Calculated properties

| Crystal | Symmetry | System | Method | Remark | Result |
|---|---|---|---|---|---|
| ruthenium interstitial in amorphous La₂Hf₂O₇ | - | total charge +2, E_F halfway between the band edges, sample mean over cells with the metal at each cell's lowest-energy site | DD-PBE0 on r²SCAN geometries | not checked against measurements; a learned potential made the glass; the glass settled further in some cells | solution energy relative to a free Ru atom -3.31 eV |
| gas-phase dissociative ionization e⁻ + PMe2(SiMe3) → PMe2 + SiMe3⁺ + 2 e⁻ | - | - | B2GP-PLYP-D3(BJ)//ωB97X-D3(BJ) | not checked against measurements | thermodynamic threshold (T = 0 K) 9.19 eV |
| rhombohedral bismuth selenide | - | germanium-on-bismuth substitution | DD-RSH-CAM | - | distance between Ge and its nearest neighbor Se in the +1 charge state 2.39 Å; distance of the Ge atom from the lattice site, charge +1 0.69 Å; distance between Ge and its nearest neighbor Se in the -1 charge state 2.67 Å; distance of the Ge atom from the lattice site, charge -1 0.01 Å |
| commensurately grown Si₀.₅Ge₀.₅ on the (001) surface of silicon | - | Si atom (bonded to 2 Si at 2.41 to 2.47 Å and 1 Ge at 2.58 Å; 1.7 Å from the defect's centre; 0.5 Å into the Si from the interface) at a Si vacancy (charge -2; 0.7 Å into the Si0.5Ge0.5 from the interface) in a stack | r²SCAN ΔSCF on HSE06 geometries | atoms' shifts narrowly missed their lab check; one small model of the interface; the frozen core made Si's shifts 12% too large in test molecules; includes this model's interface dipole | shift in the silicon 2p core-electron binding energy from its mean inside the pristine Si₀.₅Ge₀.₅ -0.18 eV |
| In-Ga-Zn oxide (amorphous, 1:4:1 metal atomic ratio) | - | O atom (bonded to 2 In and 2 Ga; 3.91 Å from the defect) at interstitial H (charge +1; as a hydroxyl; nearest metals Ga at 2.3 Å, Ga at 2.4 Å, Ga at 2.7 Å, Ga at 3.0 Å and Ga at 3.0 Å) | HSE06 on r²SCAN geometries | such values missed their lab check; a learned potential made the glass | ¹⁷O NMR quadrupolar coupling parameter C_Q 4.16 MHz |
| diamond cubic silicon | - | substitutional gold paired with substitutional gallium, charge 0, spin 1, about C3v symmetry, nucleus: Si with 3 Si at 2.34 to 2.37 Å and 1 Ga at 2.39 Å, 4.01 Å from the atom with the most spin, mean of 3 alike | hybrid DFT (HSE06) | the ground state is unsure | spin-up minus spin-down electron count in the atom's Voronoi cell 0.026 electrons; s contribution to the site's PAW-sphere spin magnetisation 0.002 electrons; p-orbital spin population in the atom's PAW sphere 0.012 electrons |
| HfO₂/SiO₂/(110) Si heterostructure | - | Hf atom (bonded to 6 O at 2.03 to 2.27 Å; 2.2 Å from the defect's centre; 3.2 Å into the amorphous HfO2 from the SiO2/HfO2 interface nearest the channel's upper face) at an O vacancy (charge +2; 2.9 Å into the amorphous HfO2 from the SiO2/HfO2 interface nearest the channel's upper face) in a stack | PBEsol ΔSCF on HSE06 geometries | atoms' shifts narrowly missed their lab check; one small model of the interface; atoms move off their sites; the defect has rebonded away from its first site; a final state kept from drawing electrons into an empty level; the frozen core made Hf's shifts 21% too large in test molecules | ΔE_B(Hf 4f) referenced to the average line position inside the a-HfO₂ layer without the defect 0.49 eV; hafnium 4f chemical shift excluding final-state screening, referred to the average photoemission line inside the amorphous HfO₂ film without the defect 0.55 eV; total minus initial-state Hf 4f BE shift, both measured from the mean line inside the amorphous HfO₂ with the defect absent -0.06 eV |
| glassy La₂Si₂O₇ | - | reaction La-O + HBr → La-Br + H-O of one molecule with one La-O bond, for cleavage of one 2.64 Å bond chosen for its low final-state energy, with attack on La bound to 9 O and the leaving O bridging 3 La at 95° and 138° to the cleaved bond | PBE0-D3(BJ) on r²SCAN+rVV10 geometries | a learned potential made the glass; the molecule falls apart with no barrier; the attacked bond doesn't fully break | theoretical supercell band gap at Γ in the product state 6.22 eV |
| bare Co(0001) slab | - | surface Co atom (bonded to H and 9 Co, and to N of the adsorbate; 0.2 Å above the adsorbate-free surface's top heavy atom) beside the adsorbed product of the step NMe2* → MeN=CH2* + H* (earlier: NMe2 is adsorbed alone), at a coverage of 1.19/nm² | RPBE ΔSCF on r²SCAN+rVV10 geometries | its lab check passed, but had no case like this; the product may have lower forms; about the mean of a spin-split line | Co 2p3/2 binding energy shift relative to the substrate peak -0.07 eV |
| interstitial B at the coincidence interface of Si-terminated NiSi2(111) with N-terminated TiN(111) | - | one solute atom per 0.88 nm², matched at 7:12 surface cells, rotated by 10.9°, TiN strained by -2.8% and -2.8% | DFT-PBEsol | not checked against measurements; an idealized interface, with no sites tried inside the TiN | ΔE_seg for the preferred segregation site, vs an interstitial site in bulk NiSi₂ (<0 = bound) -3.88 eV |
| TaN(001)/a-HfO₂/TaN(001) MIM structure with 4.8 added oxygen atoms per nm² | - | N on O's site (2.1 Å into the amorphous HfO2 from the electrode's outer plane; nearest its centre are N at 0.0 Å, Ta at 1.8 Å and Hf at 2.1 Å) in a stack | PBEsol on r²SCAN geometries | atoms' shifts narrowly missed their lab check; one small model of the interface; the stack has a lower, rebuilt form; includes a wider rearrangement of the stack | initial-state contribution to the defect-induced Ta 4f binding-energy shift of an atom 1.8 Å from the defect's center -0.14 eV; initial-state contribution to the defect-induced Hf 4f binding-energy shift of an atom 2.1 Å from the defect's center -0.28 eV; initial-state contribution to the defect-induced Hf 4f binding-energy shift of an atom 2.2 Å from the defect's center -0.18 eV; defect-induced chemical shift of the oxygen 1s binding energy (initial state, one atom, lower-valued of 2 environments at 2.7 Å from the defect centre) -0.27 eV; defect-induced initial-state O 1s binding-energy shift for one atom 2.7 Å from the defect center (higher-valued of 2 site types at that distance) 0.06 eV; initial-state contribution to the defect-induced N 1s binding-energy shift of an atom 2.9 Å from the defect's center 0.09 eV |
| cubic diamond (carbon) | - | substitutional scandium, net magnetization 1 μB (q = 0), 0 μB (q = -1) | DFT (r2SCAN) | such energies were too low in their lab check | vertical optical emission energy, conduction band to defect, charge 0 before capture 2.37 eV; vertical excitation energy from the defect level to the CBM, initial charge state -1 3.19 eV; E_em for hole capture at q = -1 (vertical, if radiative) 1.16 eV; E_opt (vertical), hole photoionization to the valence band from charge 0 1.99 eV |
| a Si dangling bond (backed by two Si and one O) near the interface of SiO2 on Si0.75Ge0.25(001) strained to Si | - | 0.7 Å into the Si0.75Ge0.25 from interface 2, total charge +1, reaction: Si-H → bare Si + H on a nearby anion | DFT (r2SCAN) | one path at one site in one model; the end is hardly a minimum; the same calculation in HSE06 missed its lab check | reverse activation energy 0.00 eV |
| Pd(100) slab, initially bare, with Cl surface coverage of 3.3 atoms per square nanometre | - | reaction 1/2 Cl2(g) → Cl(surface), 1.21 nm² surface cell | r²SCAN+rVV10 | this method missed its lab check; its electronic state is in doubt; r2SCAN+rVV10's magnetism here may be an artefact | mean reaction energy between zero coverage and this coverage -2.40 eV; avg. reaction energy, initial coverage 0.8 nm⁻², final coverage as stated -2.40 eV |
| Mn substituting for Al at the Σ5 (310)[001] symmetric tilt grain boundary in θ-CuAl2 | - | solute coverage 1.1 atoms/nm² | DFT-PBEsol | may include another fault beside the boundary | m_Mn, magnetic moment of the Mn solute 3.31 Bohr magnetons |
| gallium arsenide (GaAs) | F4̄3m | Cd substituting for Ga at the As core of a 90° Shockley partial, Burgers vector 1/6⟨112⟩, line along ⟨110⟩, glide plane (111), core structure: glide set, with the double-period reconstruction, one defect per 16.0 Å of line | DFT (r2SCAN) | - | d_min(Cd–X) in bulk, X = any neighboring atom, charge state -1 2.58 Å; Löwdin charge of Cd in the bulk, charge state -1 1.29 e |
| the aqueous cleavage of the Si-O bond of SiF3-OGa(OH)2(H2O) (a cluster model of a silicate of Ga) by H3PO4 | - | 3 further explicit waters, etchant at 1 mol/L, associative path | ωB97M-V/SMD//B3LYP-D4 | this method missed its lab check; the metal has fewer neighbors than in many solids, so may react far more easily than its film; the metal may hold too few waters; forms with a further bridge, which can be much lower, were left out | ΔG‡ component at 25 °C from the electronic energy in vacuum 55.1 kJ/mol; continuum solvation contribution to the Gibbs energy of activation at 25 °C -18.4 kJ/mol; ZPE part of the Gibbs barrier (25 °C) -0.9 kJ/mol; thermal enthalpy correction to ΔG‡ (excluding ZPE) at 25 °C -3.8 kJ/mol; entropic contribution (−TΔS‡) to the Gibbs free energy of activation at 25 °C 9.1 kJ/mol |
| reaction Mo((CH3)3CN)2(N(CH3)2)2* → Mo((CH3)3CN)(N(CH3)2)2* + (CH3)3CN* on Si-terminated tetragonal MoSi2(112) precovered with 19.4 Mo per nm² | - | surface cell area 1.65 nm² | harmonic transition-state theory on RPBE//rev-vdW-DF2 | an adsorbed state may be short-lived; only an estimate, as no saddle converged; may be too fast, as any rise to the separated fragments isn't counted | log10 of the forward rate coefficient in s⁻¹ at 200 °C 11.7; log10 of the forward rate coefficient in s⁻¹ at 300 °C 12.2; log10 of the forward rate coefficient in s⁻¹ at 400 °C 12.5 |
| the reactant complex of the gas-phase ligand exchange Mo(CH2CHCH2)4 + AlCl3 → Mo(CH2CHCH2)3Cl + Al(CH2CHCH2)Cl2 | - | singlet | PW6B95-D3(BJ)//ωB97X-D3(BJ) | not checked against measurements | relative enthalpy at 298 K (vs. separated reactants) -77.6 kJ/mol |
| O_i defect in amorphous In-Zn oxide, cation ratio In:Zn = 5:1 | - | where, in charge state 0, a peroxide bond joins an O lying 2.26 and 2.33 Å from two In atoms to an O lying 2.06 Å from Zn and 2.29 and 2.36 Å from two In atoms | hybrid DFT (HSE06) | a learned potential made the glass; not checked against measurements, and a related check on crystals missed; a single hole may be bound too weakly; one site in one model; includes a lasting rearrangement of the glass; a lower form of another sort isn't counted | correlation energy U -0.90 eV |
| tungsten trioxide (WO₃) | P2₁/c | palladium-on-tungsten substitution | r²SCAN with HSE06 band edges | - | E_ZPL (electron capture, initial charge +1) 1.74 eV; lattice relaxation energy for electron capture by the +1 charge state 1.01 eV; mean phonon energy E_ph for capture of an electron by the +1 charge state 90 meV; classical barrier for electron capture by multiphonon emission at a center of charge +1 0.13 eV |
| pristine GaN(101̄0) | - | ordered monolayer of the sulfonic acid C8H18O3S (R-SO3H → RSO3* + H*, R = octyl, H* on a surface anion), packing density 3.04 molecules/nm², 1 per supercell | rev-vdW-DF2 | not checked against measurements | average reaction energy per adsorbate (uncoated surface and gas as reference, negative = favourable) -4.37 eV; area-normalized reaction energy with respect to the uncoated substrate and the vapor (negative values favorable) -13.3 eV/nm² |
| bare Cu(111) | - | B atom (in BCl2; bonded to 2 Cl, and to 3 Cu of the surface) of the adsorbed product of the step BCl3 → BCl2* + Cl*, coverage 1.14 per nm² | r²SCAN on r²SCAN+rVV10 geometries | the product may have lower forms | ground-state Bader charge of B 1.06 e; atoms-in-molecules (AIM) charge on B with the core vacancy present and its charge counted -0.10 e; Bader electrons gained by the adsorbate upon core-hole creation (overestimates the charge transfer) 1.31 |
| As_Ga point defect near the interface of a coherent In₀.₅Ga₀.₅As epilayer on InP(001) | - | 2.3 Å into the In₀.₅Ga₀.₅As from interface 1, site bonded to 4 As | hybrid DFT (HSE06) | one site in one model; this method missed its lab check | thermodynamic charge-state transition energy (+1/0) from the valence band top of InP 0.93 eV; trap level (+1/0) below E_C of InP 0.39 eV |
| interstitial Cu near the interface of amorphous HfO2 on amorphous InGaZn4O7 | - | 1.7 Å into the amorphous InGaZn4O7 from interface 2, bonded to 4 O at charge +3, bonded to 3 O + 2 Zn at charge +1, Fermi level at the VBM of amorphous InGaZn4O7, against fcc Cu | DFT (r2SCAN) | one site in one model; includes a wider rearrangement of the stack; the defect moves or rebonds away from this site; its depth differs with its charge; not checked against measurements | ΔH_f (q = +2) -1.71 eV |
| chlorinated m-HfO₂(1̄11) with 2.3 on-top Cl and 6.9 bridge-site Cl per nm² | - | recoil ejection of O from the surface, momentum imparted along the outward normal to O lying 3.14 Å below the uppermost atom and held to the surface by 4 O-Hf bonds, 1.31 nm² surface cell at 0 K | DFT (r2SCAN) | not checked against measurements | frozen-geometry removal energy E_rem of neutral O 9.54 eV |
| SiH(CH₃)₃ adsorbed on Mo(110) with a precoverage of 4.5 N(CH₃)₂ nm⁻² | - | surface cell area 1.12 nm² | rev-vdW-DF2 | - | net Bader charge of the adsorbate -0.01 e; ΔΦ (after minus before adsorption) 0.14 eV; highest unscaled harmonic adsorbate frequency ω_max 3015 cm^-1 |
| the reaction Ru(dmbd)* → Ru* + dmbd* on Al/Ru-terminated RuAl(110) | - | dmbd: 2,3-dimethylbutadiene | rev-vdW-DF2 | a much lower path may exist; DFT didn't follow the whole path | d_TS(Ru-C), breaking bond 2.48 Å; absolute value of the transition-state imaginary frequency, frozen slab 12 cm^-1; transition-state net Bader charge of the adsorbate -1.21 e; zero-point energy contribution to the forward activation barrier -0.03 eV |
| tantalum disilicide (TaSi₂) | P6₂22 | freestanding 1.61 nm (101̄0) film, 23 atomic layers, symmetric Si termination, as-cut d_12 = 0.66 Å to the subsurface Si layer | PBEsol + non-self-consistent spin-orbit coupling on rescaled r²SCAN geometries | - | electronic density of states at the Fermi energy, N(E_F) 0.448 states/(eV atom) |
| SiO₂/Si(001) interface | - | P on Si's site with added H (charge +2; 2.7 Å into the Si from the interface; nearest its centre are H at 2.0 Å, P at 2.0 Å and Si at 2.0 Å) in a stack | PBEsol on HSE06 geometries | atoms' shifts narrowly missed their lab check; one small model of the interface | initial-state contribution to the defect-induced Si 2p binding-energy shift of an atom 4.2 Å from the defect's center 1.12 eV; initial-state contribution to the defect-induced O 1s binding-energy shift of an atom 4.5 Å from the defect's center 0.75 eV; initial-state contribution to the defect-induced Si 2p binding-energy shift of an atom 5.0 Å from the defect's center 0.67 eV; initial-state contribution to the defect-induced Si 2p binding-energy shift of an atom 5.4 Å from the defect's center 0.61 eV; initial-state contribution to the defect-induced O 1s binding-energy shift of an atom 5.4 Å from the defect's center 0.65 eV |
| α-cristobalite SiO2(101) with 4.9 single silanols per nm² | - | reaction Ge-O-H* + SiH3(NiPr2) → Ge-O-SiH3* + HNiPr2 (next cycle's ligand exchange; following O-H* + GeCl4 → O-GeCl3* + HCl and then O-GeCl3* + H2O → O-GeCl2(OH)* + HCl and then O-GeCl2(OH)* + H2O → O-GeCl(OH)2* + HCl and then O-GeCl(OH)2* + H2O → O-Ge(OH)3* + HCl; the grafted Ge is bonded to one O of the surface), 1.63 nm² cell | r²SCAN+rVV10 | the saddle covers only a later part of the step | TS bond length of the new H-N bond 1.03 Å; TS bond length of the new Si-O bond 2.30 Å; TS bond length of the new H-O bond 1.02 Å; transition-state O-H bond length, shorter of the two bonds broken 1.59 Å; interatomic O-H distance at the TS for the longer of two bonds that break 1.87 Å; saddle-point distance R(Si···N) of the bond broken in the reaction 1.89 Å |
| aqueous [Hf(C6H4O2)(OH)(H2O)4]⁺ | - | pentagonal bipyramidal, singlet, ligand bound by 2 phenolic O; ligand, in any protonation state: catecholate | B3LYP-D4/C-PCM with no outer waters | - | computed Hf–O(phenol) bond length 2.084 Å; Hf–O(hydroxo) bond length 1.992 Å; shortest Hf–O(water) distance 2.274 Å; longest Hf–OH2 bond length 2.347 Å |